Simulation summary

Within PBE+D3(BJ), a 2D sheet of Sn2Ge2SeS7 (remark: doubtful) is found to have an ionization energy of 6.7 eV.
Within DFT-PBEsol, a SnGeSeTe(11-20) slab in R3m (19.1 Å slab) is found to have an ionization energy of 4.7 eV.
A (001)-oriented slab of rubidium borohydride (thickness ≈ 10 Å, indices referred to the ordered cell, Cl substituted for the outermost H) was studied in DFT-PBE, where its ionization energy equals 3.8 eV.
Within HSEsol, a sheet of GeSb2Se2Te2 in R3m (1 layer) (remark: doubtful) is found to have an ionization energy of 4.9 eV.
Within MS2, the (11-20) surface of PbCdSeTe in R3m (8.5 Å film) is found to have an ionization energy of 5.0 eV.
Within DFT-r2SCAN, a cubic nickel diphosphide(001) slab in Pa-3 (5.4 Å slab) is found to have an ionization energy of 5.1 eV.
Within DFT-PBEsol, a Cd2SSe(11-20) slab in P3m1 (6.4 Å slab) is found to have an ionization energy of 5.9 eV.
A 2D sheet of chromium sulfide bromide in Pmmn (1 monolayer) was studied in DFT (LDA), where its ionization energy equals 5.9 eV.
Within PBE+D4, a rutile-type silica(101) slab (4.5 Å slab) is found to have an ionization energy of 7.8 eV. In experiments on SiO2 (amorphous), the ionisation energy is 9.4 eV.
Within HSE06@PBE, a tantalum pentoxide(110) slab in Cmmm (11.1 Å slab) is found to have an ionization energy of 7.7 eV.
Within DFT-PBEsol, a 2D sheet of indium(I) iodide in Cmcm (2L) is found to have an ionization energy of 4.8 eV.
Within DFT-PBE, a cadmium germanium nitride(11-20) slab in R3m (10.0 Å slab) is found to have an ionization energy of 5.1 eV.
Within DFT-HSE06, Ga_Cr in a sheet of GeCrTe3 (1 out of 6) is found to have an ionization energy of 5.3 eV.
Within DFT-r2SCAN, a rhombohedral indium oxide(0001) slab (9.7 Å slab) is found to have an ionization energy of 6.8 eV. In the lab, In2O3 (Ia-3) shows an ionisation energy of 8.15 eV.
Within DFT-HSE06, a B2 cesium iodide(110) slab (9.9 Å slab) is found to have an ionization energy of 5.6 eV. In the lab, CsI (Pm-3m) shows an ionisation energy of 6.45 eV (photoelectric threshold).
an yttrium niobate(100) slab in P21 (5.2 Å slab) was studied in DFT-r2SCAN, where its ionization energy equals 7.1 eV.
Ti substituting for Sb (site 2 of 3) in a sheet of BiSb3Se2Te4 (1 in 6) was studied in HSEsol (remark: doubtful: the step to a band edge, which was taken from another method's bands, may not hold here), where its ionization energy equals 4.9 eV.
an α-alumina(0001) slab (6.6 Å slab) was studied in DFT-PBE, where its ionization energy equals 6.8 eV.
The (11-20) surface plane of GaAlAs2 (gallium aluminum arsenide) in R3m (4.0 Å slab) was studied in DFT-PBEsol, where its ionization energy equals 5.4 eV.
The (100) surface of CsO3Cl in Pmn21 (13.1 Å film) was studied in DFT-r2SCAN, where its ionization energy equals 6.6 eV.
Within DFT-PBE, the (11-20) surface of CsVBr3 in P63/mmc (11.2 Å film) (remark: not the ground state) is found to have an ionization energy of 2.9 eV.
a matlockite-type SrFBr(100) slab in P4/nmm (6.3 Å slab) was studied in DFT-PBEsol, where its ionization energy equals 5.5 eV.
Within PBE+D3(BJ), the (11-20) surface plane of HgZnTe2 (mercury zinc telluride) in R3m (8.9 Å slab) is found to have an ionization energy of 5.0 eV.
Within HSE03, the (110) surface plane of YScN2 (yttrium scandium nitride) in P4/mmm (9.5 Å slab) is found to have an ionization energy of 3.6 eV.